DFT (PBEsol) gives Nb- and N-doped o-HfO2 (Pca2₁), Nb on 3.12% of cation sites and N on 1.56% of anion sites (zero stress, single Hf31NbO63N SQS, homogeneous polarization switching via Pbcm, O ions crossing the cation planes) (remark: not checked against measurements) a barrier height for polarization switching of 160.6 meV per formula unit, an energy of the switched state relative to the initial state, with the dopant sites unchanged of 3.3 meV per formula unit and a c-axis spontaneous polarization, half the polarization change on switching of 67.4 μC/cm².
r2SCAN meta-GGA predicts that C on O's site next to interstitial H in HfZrO4 (Pc) (polar orthorhombic phase, Hf and Zr in alternate (001) planes, charge -1, at a 4-fold site of O, C1 symmetry, local vibrational mode: the 3rd highest of 3) (remark: may lie within the host's longitudinal optical band) has a fraction of the mode's kinetic energy localized on the defect's C atom of 0.44, a fraction of the mode's kinetic energy localized on the defect's H atom of 0.29 and a modal KE fraction (O neighbour, 2.64 Å from defect C) of 0.03.
HSE06 hybrid DFT predicts that Os on Hf's site in monoclinic HfO2 (P21/c) (net spin 1 μB at charge +3 and 2 μB at charge +2) (remark: such values missed their lab check) has a free-to-bound emission linewidth at 0 K (electron capture in charge state +3) of 0.50 eV.
detailed balance with unit sticking on optB88-vdW//rev-vdW-DF2 gives WOF2/W(110) (remark: the same calculation in rev-vdW-DF2 missed its lab check on binding energies) a log10(kd/s⁻¹) for desorption at 200 °C of -30.5, a log10(kd/s⁻¹) for desorption at 300 °C of -22.1 and a log10(kd/s⁻¹) for desorption at 400 °C of -16.3.
RPBE on rescaled r2SCAN geometries predicts that a freestanding (110) thin film (t = 1.82 nm) of WSi2 (I4/mmm) (8-monolayer film, J ∥ [1-1-1], 300 K) (remark: not checked against measurements) has a ballistic conductance normalised to width of 8.79 G₀/nm, a Sharvin conductance per unit cross section GSh/A of 0.371 ×10¹⁵ S/m², an area-normalized ballistic conductance relative to bulk of 2.33 and a conductivity normalised by its bulk value at the same constant τ of 1.05.
HSE06 hybrid DFT gives a defect pair of an In monovacancy and a Sn-for-In substitution in InGaZnO4 (P2/m) (Ga and Zn ordered in rows, charge -1, spin 1/2, on the In site with 6 O at a mean 2.19 Å and the In site with 6 O at a mean 2.19 Å, about C1 symmetry, nucleus: In with 6 O at 2.14 to 2.22 Å, 5.07 Å from the atom with the most spin) an atomic spin population (Voronoi partitioning) of 0.000 electrons.
r2SCAN meta-GGA predicts that an O atom (bonded to 3 Ga; 3.29 Å from the defect) at an O vacancy holding one H (charge -1; as H on metal; the missing O was bonded to 2 Ga and 2 Zn; nearest metals Ga at 1.4 Å, Ga at 1.7 Å, Ga at 2.1 Å, Ga at 3.0 Å and Ga at 3.6 Å) in Ga-Zn-O in the amorphous phase (Ga:Zn at. ratio 5:1) (remark: such values missed their lab check; a learned potential made the glass; metals trap two of the electrons, and in HSE06 such forms are almost never as stable as charge +1) has a ¹⁷O quadrupolar coupling constant C_Q of 5.35 MHz and an electric field gradient asymmetry parameter of 0.36.
transition-state theory on rev-vdW-DF2//r2SCAN+rVV10 predicts that the reaction [CH3O]* + Mo(PhEt)2 → [CH3O]Mo(PhEt)* + PhEt (Mo(PhEt)2 = bis(ethylbenzene)molybdenum) at a full inhibitor layer of trimethoxy(propyl)silane (bound by Si(nPr)(OMe)3 → SiC5H13O2* + CH3O*; 1.7 per nm²) on clean (100) surface of TiN (A = 1.78 nm², P = 10 Pa) (remark: not checked against measurements; no saddle was found; the products lie above the transition state; with estimated vibrations) has a log₁₀ of the net reaction rate per surface site (s⁻¹) at 150 °C, side reactions ignored of -18.5, a log₁₀ of the net reaction rate per surface site (s⁻¹) at 250 °C, side reactions ignored of -15.3 and a log₁₀ of the net reaction rate per surface site (s⁻¹) at 350 °C, side reactions ignored of -13.0.